First-principles data

With MACE-MPA-0 (machine-learned potential), we obtain for WO2 (space group #136) (lattice parameters set to PbO2 values) (remark: without LO-TO splitting) a highest optical phonon frequency at Γ of 426 cm⁻¹. Calculations on TiWO4 (space group #31) with PET-MAD-S 1.6 (machine-learned potential) (remark: without LO-TO splitting) yield a highest optical phonon frequency at Γ of 713 cm⁻¹. Calculations on a two-dimensional structure of ordered GaTe0.5Se0.5 (ε = +4.5% along the shortest lattice translation, zero transverse strain) with PET-OMat-S+D3(BJ) (machine-learned potential) (remark: without LO-TO splitting) yield a highest optical phonon frequency at Γ of 279 cm⁻¹. With PBE, we obtain for TaN (space group P63/mmc) (remark: without LO-TO splitting) a highest optical phonon frequency at Γ of 651 cm⁻¹. Calculations on SnZnTe2 (space group R-3m) with PET-OMAD-S (machine-learned potential) (remark: without LO-TO splitting) yield a highest optical phonon frequency at Γ of 141 cm⁻¹. With PET-MAD-S 1.6+D3(BJ) (machine-learned potential), we obtain for SnCs2F6 (space group #225) (remark: without LO-TO splitting) a highest optical phonon frequency at Γ of 552 cm⁻¹. With rVV10, we obtain for Ti2CS2 (space group #139) (remark: without LO-TO splitting) a highest optical phonon frequency at Γ of 545 cm⁻¹. Calculations on GeSi7 (space group Pm) (-1.2% uniaxial strain along [001]) with PBEsol (remark: without LO-TO splitting) yield a highest optical phonon frequency at Γ of 501 cm⁻¹.